Computed values

WC gives MgSc2Pt2 (Immm) a DOS near EF (about ±0.2 eV) of 0.745 states/eV per atom.

r2SCAN+D3(BJ) predicts that GaAsSiS (P3m1) has a volume per atom of 22.3 Å³ per atom.

HSE06 predicts that NbPtCu4 (#216) (+1.6% equibiaxial strain in (110)) has a volume per atom of 13.2 Å³ per atom.

r2SCAN predicts that Sn8Si7C (R3m) has a volume per atom of 25.8 Å³ per atom.

HSE06+BSE predicts that calcite-type ZnCO3 (at 1.5 GPa) has an EB of the lowest-lying direct exciton of 1.590 eV, a lowest bright exciton energy of 6.069 eV and a refractive index n at 589 nm with electron-hole interaction of 1.843. Experiment gives ZnCO3 (R-3c) at ambient pressure a refractive index of 1.7.

TPSSh gives ordered AlAs0.5Sb0.5 (#160) (+2% uniaxial deformation along [0001]) a computed Eg (direct) of 1.127 eV.

OFR2 predicts that AgCuIn2Te4 (I-4) (at 4 GPa) has a volume per atom of 29.2 Å³ per atom.

AFQMC predicts that AgBO2 (#122) has a cohesive energy per atom of 5.181 eV per atom.